| Formula | Symmetry | Theory | Volume per atom [Å3/atom] |
|---|---|---|---|
| CdAuSn | F-43m, #216 | MS-PBEl | 23.2 |